Simulation summary

According to DFT-LDA, a neutral Na monovacancy (next to 6 Cl) in Na<sub>3</sub>Cl<sub>2</sub>Br [P-6m2, hexagonal] (relative to the pure elements, supercell of 24 atoms) (remark: doubtful: it includes the strain energy of another functional's geometry) has an E<sub>f</sub> of 4.29 eV. According to DFT (PBEsol), a neutral In monovacancy in In<sub>2</sub>Cu<sub>3</sub>ScO<sub>6</sub> [C2/m, monoclinic] (relative to the pure elements, supercell of 36 atoms) (remark: doubtful) has an E<sub>f</sub> of 4.98 eV. According to DFT (PBE), the neutral Li interstitial in ZnGaInO<sub>4</sub> [R3m, rhombohedral] (relative to the pure elements, supercell of 28 atoms) (remark: doubtful: it includes the strain energy of another functional's geometry) has an E<sub>f</sub> of 0.15 eV. According to WC, the neutral B interstitial in Al<sub>6</sub>Fe [Cmcm, orthorhombic] (28-atom host supercell, Al-rich regime) (remark: doubtful: it includes the strain energy of another functional's geometry) has an E<sub>f</sub> of 1.51 eV. At the DFT (PBEsol) level, a neutral Te monovacancy in cubic SnTe (32-atom host supercell, Sn-rich regime) (remark: doubtful) shows an E<sub>f</sub> of 1.50 eV. At the DFT (PBEsol) level, a neutral Hf self-interstitial in BiPtHf [I4mm, tetragonal] (relative to the pure elements, supercell of 27 atoms) (remark: doubtful: it includes the strain energy of another functional's geometry) shows an E<sub>f</sub> of 1.52 eV. At the PET-OMat-S (machine-learned potential) level, a neutral Si self-interstitial in alpha-Si<sub>3</sub>N<sub>4</sub> [P31c, trigonal] (28-atom host supercell, N-rich regime) shows an E<sub>f</sub> of 8.47 eV. According to PBE+D3(BJ), a neutral W-on-Mo antisite defect in MoWS<sub>4</sub> [Pm, monoclinic] (relative to the pure elements, supercell of 36 atoms) has an E<sub>f</sub> of 0.18 eV. At the PET-OMat-S (machine-learned potential) level, a neutral Ta vacancy in TaMoN2 [P63/mmc] (32-atom cell, from the pure elements) shows an E<sub>f</sub> of 2.92 eV. At the DFT-LDA level, a neutral Se-on-S antisite defect (site 2 of 3) in Sn<sub>4</sub>S<sub>5</sub>Se<sub>3</sub> [R3m, rhombohedral] (relative to the pure elements, supercell of 24 atoms) (remark: doubtful) shows an E<sub>f</sub> of 0.35 eV. At the DFT (PBEsol) level, a neutral Sn-on-Si antisite defect in SnMg<sub>2</sub>SiN<sub>4</sub> [I-4, tetragonal] (relative to the pure elements, supercell of 40 atoms) (remark: doubtful: it includes the strain energy of another functional's geometry) shows an E<sub>f</sub> of 3.42 eV. According to DFT (PBEsol), a neutral O vacancy (site 1 of 3) in Al2O3 [R3m] (35-atom cell, O-rich) has an E<sub>f</sub> of 5.73 eV. According to DFT (PBEsol), a neutral Ni monovacancy (site 1 of 2) in Ni<sub>3</sub>CoSi<sub>8</sub> [Pmmm, orthorhombic] (relative to the pure elements, supercell of 24 atoms) has an E<sub>f</sub> of 2.60 eV. At the DFT (PBE) level, a neutral Ta monovacancy in NbTaC<sub>2</sub> [R-3m, rhombohedral] (relative to the pure elements, supercell of 28 atoms) shows an E<sub>f</sub> of 4.10 eV. According to DFT (PBE), the neutral H interstitial in A7 Sb (relative to the pure elements, supercell of 32 atoms) (remark: doubtful: it includes the strain energy of another functional's geometry) has an E<sub>f</sub> of 1.16 eV. At the DFT (PBE) level, a neutral S monovacancy in TiPbO<sub>2</sub>S [P4mm, tetragonal] (relative to the pure elements, supercell of 30 atoms) shows an E<sub>f</sub> of 2.77 eV.